DFT results

According to PET-MAD-S 1.6 (machine-learned potential), MoW2S6O3 (No. 65) has an atomic volume of 22.3 A^3/atom.
According to PBEsol, a Ga_Al center (site 5 of 6) in Al12MoNbTi2 (No. 47) (substituted fraction x = 1/24) has a substitutional energy of -0.13 eV.
According to PBE+D3(BJ), a 2D form of MoTiSe4 (No. 51) (4-layer slab) has an average nearest-neighbor distance of 2.530 Å, a height difference Δz between the highest and lowest atoms of 22.12 Å and an average layer-to-layer distance of 6.257 Å.
According to LDA, the (100) surface plane of ordered AlSe0.5S0.5 (No. 31) (5.6 Å thin film) has an electron affinity (EA) of 4.65 eV.